Q: What does r²SCAN+rVV10 give for Mn3FeGe2 [Amm2, #38] (no spin)?
A: The atomic volume is 11.6 A^3/atom.

Q: What does HSE06+D3 give for CdGaAsS [R3m, #160]?
A: The net spin moment is 0.00 μB per atom.

Q: What does r2SCAN give for CrSiTe3 [R-3]?
A: The atomic volume is 29.4 A^3/atom.

Task: estimate the r2SCAN result for La4Ni3RuSi4 [Pmm2, #25].
Answer: formation enthalpy -0.71 eV per atom

Q: What does r2SCAN give for the (201) W3B2 surface [P4/mbm, #127] (remark: on (201), with the saddle 0.25 eV below the gas)?
A: The dissociative adsorption barrier of gas-phase H2O (r2SCAN) is 0.00 eV.

Task: estimate the r2SCAN result for YNiGe2 [Cmcm].
Answer: atomic volume 17.6 A^3/atom

Task: estimate the r2SCAN result for Cr3Ir5 [Amm2].
Answer: atomic volume 13.7 A^3/atom

Q: What does HSE06 give for Zn3WN4 [Pmn2_1, #31]?
A: The formation enthalpy is -0.29 eV per atom.

Task: estimate the r2SCAN result for a dilute Cl impurity in ZrNbC2 [R-3m, #166].
Answer: heat of solution of chlorine on the carbon sublattice 0.70 eV, solution energy of Cl on the C site at saturation 3.07 eV and ΔV per Cl-for-C substitution 11.7 Å^3

Q: What does r2SCAN give for VCrGeC [P-3m1, #164] (face: (0 0 1), rich: Ge)?
A: The E_surf of the energetically preferred (001) termination in the Ge-rich limit is 1.58 J m⁻² and the work function of the most stable (001) termination in the Ge-rich limit is 5.36 eV.

Q: What does r2SCAN give for Hg2CdZnS4 [I-42m]?
A: The net spin moment is 0.00 μB per atom.

Task: estimate the r2SCAN result for the (010) surface of NiSi2P3 [Imm2] (no spin).
Answer: E_surf 0.99 J m⁻²